Calculated properties

tetragonal CuNb₃(001) surface (P4/nmm, #129) | DFT (r2SCAN) | work function φ 4.6 eV